| Compound | System | Theory | Remark | Transition state energy ETS (referenced to the free gas and pristine glass) [eV] | Activation barrier ΔE‡ referenced to the molecule's most stable precursor state at the bond [eV] |
|---|---|---|---|---|---|
| amorphous GeO2 | reaction Ge-O + HF → Ge-F + H-O of one molecule with one Ge-O bond, at one 1.75 Å bond picked as typical, with the attacked Ge bonded to 4 O, and the leaving O to 2 Ge at an angle of 132° to the bond | r2SCAN on r2SCAN+rVV10 geometries | barely checked against measurements; a learned potential made the glass; other bonds change too; probably about 0.2 eV too low, to judge by coupled cluster on molecules; the attacked bond doesn't fully break | 0.53 | 0.80 |